Simulation summary

the AsCd2Cl(11-20) surface [P3m1] (t_film = 8.9 Å) was studied in HSE06 hybrid DFT, where its E_vac − E_VBM equals 5.53 eV.
Within vdW-DF-cx, a sheet of Hf3S3Se5Ta [Pm] (number of layers: 2) is found to have an electronic density of states near the Fermi level (within about 0.2 eV) of 0.287 states/eV per atom.